Calculated properties

Crystal; Symmetry; Case; Functional; Result; lab value
Ba2Sn3S8; C2/m; -; HSE06; "frequency of the highest optical mode at Γ calculated with the HSE06 hybrid functional, neglecting LO–TO splitting 337 cm^-1; integrated molar absorption coefficient of the strongest IR line at the HSE06 level 1439 km/mol per formula unit; volume-normalised total infrared band strength at the HSE06 level 14.98 km/mol per Å³; strongest IR line intensity normalized to the sum of all IR intensities, calculated with HSE06 27 %; HSE06 frequency of the most intense IR mode 186 cm^-1"; -
monoclinic Ba2W3O10; C2/m, #12; -; r2SCAN; magnetic moment 0.00 μB per atom; -
rutile magnesium fluoride; -; -; r2SCAN; "lattice thermal conductivity κ_a at 300 K from r2SCAN BTE calculations 18.68 W/mK; κ_ph(300 K) parallel to b from the Peierls–Boltzmann equation at the r²SCAN level 18.68 W/mK; κ_L along c at 300 K (r2SCAN-BTE) 29.82 W/mK; cutoff MFP giving half of the total lattice thermal conductivity at 300 K by the BTE with the r2SCAN meta-GGA 15.6 nm; mean κ_lat at 300 K with no phonon–isotope scattering (r2SCAN phonon BTE) 22.73 W/mK; Γ_4ph/Γ_total of heat-carrying phonons at 300 K (r2SCAN, BTE) 8.1 %"; thermal conductivity 21 W/(m K) (single crystal, in the basal plane), thermal conductivity 21 W/(m K) (rutile, single crystal, along c, 300 K)
monoclinic Mg2Ni2Ge; C2/c, #15; -; r2SCAN; "current spin polarisation (positive for majority spin) 0.00 %; minimum plasma energy ħω_p over all directions 3.38 eV; free-carrier plasma frequency along the direction where it is highest 5.14 eV; product of bulk resistivity and electron mean free path 14.2 10⁻¹⁶ Ω m²; product of bulk resistivity and mean free path along the most favourable axis 10.3 10⁻¹⁶ Ω m²; resistivity times electron mean free path along the axis where the product is largest 18.7 10⁻¹⁶ Ω m²"; -
Cd5Te4S; P3m1; (11-20) surface; r2SCAN+rVV10; ionization potential 5.61 eV; -
Ho5S7; C2/m; -; anisotropic Eliashberg theory in r2SCAN; anisotropic Migdal–Eliashberg critical temperature T_c calculated with r²SCAN 0.0 K; -
orthorhombic barium nitridoborate (Ba3B2N4); P2_12_12_1, #19; -; r2SCAN with the gap of HSE06, with independent particles; n_max at 450 nm 2.33; -
monoclinic Y4Co4Ga; C2/m, #12; -; r2SCAN; "G-modulus 28 GPa; Young's modulus (Y) 76 GPa"; -